{"compound": "CaCoS2O8", "space_group": "C2/m", "system": "-1% uniaxial strain along [100]", "method": "HSE06 hybrid DFT", "unit cell dimension a [Å]": 8.005, "lattice parameter b [Å]": 5.236, "unit cell dimension c [Å]": 7.135, "ρ [g/cm^3]": 3.237, "nearest-neighbor distance averaged over all atoms [Å]": 1.581, "shortest O–X distance (X in the first shell) [Å]": 1.446}
{"compound": "K2LiGaF6", "space_group": "Fm-3m", "system": "at 7.5 GPa", "method": "vdW-DF3-opt2", "calculated energy band gap [eV]": 6.8}
{"compound": "In5GaSe8", "space_group": "I-4", "system": "on the lattice of In5GaS8", "method": "DFT (PBEsol)", "near-Fermi-level density of states (DOS, window half-width ≈ 0.4 eV) [states/eV per atom]": 0.200}
{"compound": "CoPdNi2Si4", "space_group": "Pm", "system": "+3% biaxial strain in the (001) plane", "method": "r2SCAN meta-GGA", "average volume per atom [Å3/atom]": 13}